First-principles data

[r2SCAN+rVV10] pristine Ru(0001) slab, band of the twist of NH2 bonded to two Ru (one mode per cell) at the reacting site after the step NH3 → NH2* + H* (NH3 dissociates at a bond to H), 1.0 nm² cell (remark: not checked against measurements; the product may have lower forms): IR intensity per cell from the dynamic dipole normal to the surface = 0.0 km/mol
[DFT-PBEsol] otherwise H-terminated Si(110), band of the Si-Si stretch of SiH3 bonded to Si (mixed with the motion of the slab's own bonds; one mode per cell) at the reacting site before the step SiH3* → SiH* + H2(g) (at two bonded surface atoms (Si-SiH3 and Si-H)), 1.3 nm² cell (remark: not checked against measurements; less sure, as it couples to atoms that were held): IR intensity per cell from the dynamic dipole normal to the surface = 0.2 km/mol